Compound & Space group & System & Method & Result \\
\hline
CoAl₂ & Cmcm, No. 63 & - & PBEsol+DMFT & largest paramagnetic-state d-shell local moment at long times 0.127 Bohr magnetons; largest instantaneous d-electron local moment 1.333 Bohr magnetons; effective mass enhancement 1.280 \\
VPSe & Immm, No. 71 & - & PBEsol+DMFT & largest paramagnetic-state d-shell local moment at long times 0.336 Bohr magnetons; largest instantaneous d-electron local moment 1.835 Bohr magnetons; effective mass enhancement 1.310 \\
NbCu3 & P63/mmc & - & PBEsol+DMFT & largest paramagnetic-state d-shell local moment at long times 0.365 Bohr magnetons; largest instantaneous d-electron local moment 1.836 Bohr magnetons; effective mass enhancement 1.185 \\
NbSiSe & P4/nmm & - & PBEsol+DMFT & largest paramagnetic-state d-shell local moment at long times 0.092 Bohr magnetons; largest instantaneous d-electron local moment 1.704 Bohr magnetons; effective mass enhancement 1.095 \\
Ti₂MoRu & Fm3̄m, No. 225 & - & PBEsol+DMFT & largest paramagnetic-state d-shell local moment at long times 0.155 Bohr magnetons; largest instantaneous d-electron local moment 1.764 Bohr magnetons; effective mass enhancement 1.135 \\
CoSn & P2₁/m, No. 11 & in the AuSn lattice & PBEsol+DMFT & largest paramagnetic-state d-shell local moment at long times 1.050 Bohr magnetons; largest instantaneous d-electron local moment 1.672 Bohr magnetons; effective mass enhancement 2.970 \\
L10 CoPt & - & +2% uniaxial deformation along [001], cell otherwise fixed & PBEsol+DMFT & largest paramagnetic-state d-shell local moment at long times 1.511 Bohr magnetons; largest instantaneous d-electron local moment 1.889 Bohr magnetons; effective mass enhancement 3.696 \\
Mg2PdO4 & Cmmm & - & PBEsol+DMFT & largest paramagnetic-state d-shell local moment at long times 0.039 Bohr magnetons; largest instantaneous d-electron local moment 1.095 Bohr magnetons \\
V₂O₃ & Immm, No. 71 & - & PBEsol+DMFT & largest paramagnetic-state d-shell local moment at long times 0.652 Bohr magnetons; largest instantaneous d-electron local moment 1.713 Bohr magnetons; effective mass enhancement 2.001 \\
Mn₂FePb & P4/mmm, No. 123 & - & PBEsol+DMFT & largest paramagnetic-state d-shell local moment at long times 3.035 Bohr magnetons; largest instantaneous d-electron local moment 3.312 Bohr magnetons \\
Ti₂N & R3̄m, No. 166 & in the Hf₂N lattice & PBEsol+DMFT & largest paramagnetic-state d-shell local moment at long times 0.163 Bohr magnetons; largest instantaneous d-electron local moment 1.567 Bohr magnetons; effective mass enhancement 1.265 \\
TiPt & P2₁/m, No. 11 & - & PBEsol+DMFT & largest paramagnetic-state d-shell local moment at long times 0.181 Bohr magnetons; largest instantaneous d-electron local moment 1.615 Bohr magnetons; effective mass enhancement 1.192 \\
Sc₂TiInN & P4/mmm, No. 123 & - & PBEsol+DMFT & largest paramagnetic-state d-shell local moment at long times 0.422 Bohr magnetons; largest instantaneous d-electron local moment 1.633 Bohr magnetons; effective mass enhancement 1.310 \\
Hf₂NbRh₆Zn₃ & Immm, No. 71 & uniaxially strained by -0.75% along [010] & PBEsol+DMFT & largest paramagnetic-state d-shell local moment at long times 0.113 Bohr magnetons; largest instantaneous d-electron local moment 1.680 Bohr magnetons; effective mass enhancement 1.089 \\
VNiPt₂ & P4/mmm, No. 123 & - & PBEsol+DMFT & largest paramagnetic-state d-shell local moment at long times 1.077 Bohr magnetons; largest instantaneous d-electron local moment 2.097 Bohr magnetons; effective mass enhancement 1.912 \\
HfV2Al4 & I4/mmm & - & PBEsol+DMFT & largest paramagnetic-state d-shell local moment at long times 0.285 Bohr magnetons; largest instantaneous d-electron local moment 1.932 Bohr magnetons; effective mass enhancement 1.265 \\
CuS & P6₃mc, No. 186 & - & PBEsol+DMFT & largest paramagnetic-state d-shell local moment at long times 0.034 Bohr magnetons; largest instantaneous d-electron local moment 0.557 Bohr magnetons; effective mass enhancement 1.041 \\
HfRu₂B₂ & I4/mmm, No. 139 & - & PBEsol+DMFT & largest paramagnetic-state d-shell local moment at long times 0.109 Bohr magnetons; largest instantaneous d-electron local moment 1.518 Bohr magnetons; effective mass enhancement 1.103 \\
RbCrS₂ & R3m, No. 160 & ε_biax = -1% in the (101̄0) plane & PBEsol+DMFT & largest paramagnetic-state d-shell local moment at long times 3.146 Bohr magnetons; largest instantaneous d-electron local moment 3.345 Bohr magnetons \\
LiRhS₂ & P3̄m1, No. 164 & [0001]–[11̄00] shear strain: +4.5% & PBEsol+DMFT & largest paramagnetic-state d-shell local moment at long times 0.000 Bohr magnetons; largest instantaneous d-electron local moment 1.160 Bohr magnetons \\
Co₂Pt₈ZnCd & I4/mmm, No. 139 & - & PBEsol+DMFT & largest paramagnetic-state d-shell local moment at long times 1.693 Bohr magnetons; largest instantaneous d-electron local moment 1.983 Bohr magnetons; effective mass enhancement 3.087 \\
ZrMn4Cu & F-43m & - & PBEsol+DMFT & largest paramagnetic-state d-shell local moment at long times 0.766 Bohr magnetons; largest instantaneous d-electron local moment 2.189 Bohr magnetons; effective mass enhancement 1.861 \\
MnCo4Al2In & Pmmm & - & PBEsol+DMFT & largest paramagnetic-state d-shell local moment at long times 3.200 Bohr magnetons; largest instantaneous d-electron local moment 3.432 Bohr magnetons \\
Ti₂MoSn & Cmcm, No. 63 & - & PBEsol+DMFT & largest paramagnetic-state d-shell local moment at long times 0.103 Bohr magnetons; largest instantaneous d-electron local moment 1.683 Bohr magnetons; effective mass enhancement 1.168 \\
L12 Fe3Ga & Pm-3m & - & PBEsol+DMFT & largest paramagnetic-state d-shell local moment at long times 1.768 Bohr magnetons; largest instantaneous d-electron local moment 2.320 Bohr magnetons \\
Nb₂CuCS₂ & P3m1, No. 156 & ε_biax = -0.5% in the (112̄0) plane & PBEsol+DMFT & largest paramagnetic-state d-shell local moment at long times 0.087 Bohr magnetons; largest instantaneous d-electron local moment 1.673 Bohr magnetons; effective mass enhancement 1.065 \\
MnP-type NiSi & Pnma, No. 62 & - & PBEsol+DMFT & largest paramagnetic-state d-shell local moment at long times 0.040 Bohr magnetons; largest instantaneous d-electron local moment 0.973 Bohr magnetons; effective mass enhancement 1.107 \\
Zr₂MoSi₆ & C222, No. 21 & - & PBEsol+DMFT & largest paramagnetic-state d-shell local moment at long times 0.048 Bohr magnetons; largest instantaneous d-electron local moment 1.730 Bohr magnetons; effective mass enhancement 1.028 \\
DyCoSi & P4/nmm, No. 129 & - & PBEsol+DMFT & largest paramagnetic-state d-shell local moment at long times 0.221 Bohr magnetons; largest instantaneous d-electron local moment 1.392 Bohr magnetons; effective mass enhancement 1.183 \\
ScLaNi₄ & F4̄3m, No. 216 & - & PBEsol+DMFT & largest paramagnetic-state d-shell local moment at long times 0.033 Bohr magnetons; largest instantaneous d-electron local moment 1.023 Bohr magnetons; effective mass enhancement 1.263 \\
AlVO₄ & Cmcm, No. 63 & - & PBEsol+DMFT & largest paramagnetic-state d-shell local moment at long times 0.000 Bohr magnetons; largest instantaneous d-electron local moment 1.476 Bohr magnetons \\
La₄Pd₂Zn₂BC & I4/mmm, No. 139 & uniaxially strained by -2.4% along [100] & PBEsol+DMFT & largest paramagnetic-state d-shell local moment at long times 0.042 Bohr magnetons; largest instantaneous d-electron local moment 0.846 Bohr magnetons; effective mass enhancement 1.005 \\